Computed values

Task: estimate the MS2 result for Cd3Hg2S3Te2 (I-4m2) (remark: doubtful: it includes the strain energy of another functional's geometry).
Answer: energy of formation -0.35 eV per atom

Q: What does SevenNet-0 (machine-learned potential) give for La₂PbSnO₆ (R3)?
A: The energy of formation is -2.44 eV per atom.

Q: What does PET-MAD-S 1.6 (machine-learned potential) give for K2PbBr4 (C2/m)?
A: The energy of formation is -1.70 eV per atom.

Task: estimate the DFT-PBEsol result for MgTaRuAu (F-43m).
Answer: energy of formation -0.11 eV per atom

Q: What does MACE-MPA-0 (machine-learned potential) give for TiTe₅ (Cmmm)?
A: The energy of formation is -0.26 eV per atom.

Task: estimate the DFT-r2SCAN result for Sr₂Mg₂ZnHg₃Si₄ (P1) (remark: doubtful).
Answer: energy of formation -0.21 eV per atom

Q: What does MACE-MPA-0 (machine-learned potential) give for Hf₂Zr₂TiSe₁₀ (R3m)?
A: The energy of formation is -1.02 eV per atom.

Q: What does TM give for MnFeCoPt (I4̄m2) (remark: not the ground state)?
A: The energy of formation is -0.04 eV per atom.

Task: estimate the DFT-PBEsol result for LaAgO₃ (Pm3̄m).
Answer: energy of formation -1.63 eV per atom

Task: estimate the optB88-vdW result for Cs₄Au₂PSb (Amm2).
Answer: energy of formation -0.59 eV per atom

Q: What does r2SCAN+rVV10 give for BaPbRhGe2 (I4mm)?
A: The energy of formation is -0.54 eV per atom.

Task: estimate the DFT (LDA) result for Mg2Cd4Se4TeS (Cm) (remark: doubtful: it includes the strain energy of another functional's geometry).
Answer: energy of formation -0.73 eV per atom

Q: What does HSE06+D3(BJ) give for TiPt₂SSe₅ (Cm) (remark: doubtful: it includes the strain energy of another functional's geometry)?
A: The energy of formation is -0.72 eV per atom.

Task: estimate the DFT-HSE06 result for Rb₂TeCl₄Br₂ (I4/mmm).
Answer: energy of formation -1.26 eV per atom

Task: estimate the TM result for MnGa₂PO₈ (Cmmm) (remark: doubtful: it includes the strain energy of another functional's geometry).
Answer: energy of formation -1.78 eV per atom

Q: What does PET-OMat-S (machine-learned potential) give for LiAg₂NbSe₄ (P4̄2m)?
A: The energy of formation is -0.65 eV per atom.

Task: estimate the SCAN result for Ru₃CoAl₄ (Cmmm) (remark: doubtful: it includes the strain energy of another functional's geometry).
Answer: energy of formation -0.81 eV per atom

Task: estimate the OFR2 result for KTlCdSnTe4 (I222).
Answer: energy of formation -0.53 eV per atom

Task: estimate the DFT (LDA) result for C₁₂Cl₈N₄O₂ (C2/m) (remark: doubtful: it includes the strain energy of another functional's geometry).
Answer: energy of formation -0.08 eV per atom

Q: What does DFT-PBEsol give for AgIn2LaBi2 (P-3m1)?
A: The energy of formation is -0.22 eV per atom.

Task: estimate the DFT-r2SCAN result for Zr₂Cu₃AgSi₄ (C222).
Answer: energy of formation -0.39 eV per atom

Task: estimate the DFT-r2SCAN result for CaCd (Pnma).
Answer: energy of formation -0.33 eV per atom

Task: estimate the SevenNet-0 (machine-learned potential) result for Ta8Nb2MoW (I4/mmm).
Answer: energy of formation -0.11 eV per atom

Task: estimate the MACE-MPA-0 (machine-learned potential) result for ZrCoGe₂ (P4/nmm).
Answer: energy of formation -0.54 eV per atom

Task: estimate the DFT-PBEsol result for MgPd4Zn2Ga (Cmmm) (remark: doubtful: it relaxed to a cell whose proportions differ from the given one's by over 8%).
Answer: energy of formation -0.64 eV per atom

Q: What does DFT-PBEsol give for CrAsSiO (Pmma)?
A: The energy of formation is -0.56 eV per atom.

Task: estimate the DFT-r2SCAN result for Ti₂SnP (P6₃/mmc).
Answer: energy of formation -0.86 eV per atom

Task: estimate the SevenNet-l3i5 (machine-learned potential) result for Na₃RuF₇ (Cm).
Answer: energy of formation -2.34 eV per atom

Task: estimate the DFT-r2SCAN result for Pt2Ni3Si4 (P3m1).
Answer: energy of formation -0.35 eV per atom

Q: What does DFT-r2SCAN give for Y₆MoO₁₂ (R3̄)?
A: The energy of formation is -3.62 eV per atom.

Task: estimate the BEEF-vdW result for Hf₃Sn (Cmcm).
Answer: energy of formation -0.21 eV per atom

Q: What does DFT-HSE06 give for ScTiNi (P6̄2m) (remark: doubtful: it includes the strain energy of another functional's geometry)?
A: The energy of formation is -0.34 eV per atom.